Computed values

compound  symmetry  theory  result
AlGeY  Cmcm, no. 63  r²SCAN  energy of formation -0.72 eV/atom
Y3(SeO3)4F  P63  r2SCAN shifted to the HSE06 gap  refractive index at long wavelengths 1.78; electronic permittivity 3.18; refractive index at 589 nm 1.81; birefringence at long wavelengths 0.027; birefringence at 589 nm 0.028; Abbe number 43